Calculated properties

formula	space group	system	method	result
lithium thiophosphate	#33	temperature: 300	r²SCAN	lattice thermal conductivity along the most conductive direction at 300 K (BTE, r2SCAN) 1.42 W m⁻¹ K⁻¹; lattice contribution to the thermal conductivity at 300 K (directional average, single isotope per element, r2SCAN + BTE) 1.31 W m⁻¹ K⁻¹; 4-phonon to total scattering rate ratio for heat-carrying modes (phonon BTE, r2SCAN, 300 K) 14 %; r2SCAN BTE mean free path Λ<sub>50</sub> at 50% thermal conductivity accumulation at 300 K 22.7 nm
double perovskite cesium silver antimony chloride	#225	-	HSE06	calculated E<sub>g</sub>^dir 3.29 eV; calculated band gap including spin-orbit coupling 2.24 eV; D<sub>calc</sub> 3.74 g cm⁻³; energy relative to competing phases 4 meV per atom